DFT results

[DFT-r2SCAN] Fe2YO (space group Imma): density of states N(E) averaged over approximately EF ± 0.2 eV = 0.626 states/eV per atom, spin polarisation of the electronic states near the Fermi level = 23.54 %, largest single-site spin moment (m_max) = 2.178 Bohr magnetons
[DFT-r2SCAN] HfTi3N2 (space group P4mm): density of states N(E) averaged over approximately EF ± 0.2 eV = 0.461 states/eV per atom